{"formula": "subsurface P interstitial at the Si-terminated CoSi2(111) surface", "case": "most stable subsurface site at depths of 2.58 to 5.16 Å, 2.0 P per nm²", "xc": "BEEF-vdW on rescaled rev-vdW-DF2 geometries", "remark": "the same calculation in rev-vdW-DF2 missed its lab check on pure metals; the thin clean slab is slightly more stable with its upper planes slid; metastable, as a structure with a displaced host atom lies over 1 eV lower", "P absorption energy E_abs referenced to gas-phase PH3 − 3/2 H2 (negative values are exothermic) [eV]": 2.54, "energy relative to adsorbed P [eV]": 3.08}
{"formula": "subsurface hydrogen occupying an interstitial position in Rh(111)", "case": "most stable subsurface site at depths of 2.15 to 4.3 Å, 1.8 H per nm²", "xc": "RPBE on rescaled rev-vdW-DF2 geometries", "remark": "the same calculation in rev-vdW-DF2 missed its lab check on pure metals", "absorption energy per H atom with respect to H2 gas (negative when exothermic) [eV]": 0.42, "energy relative to adsorbed H [eV]": 0.80}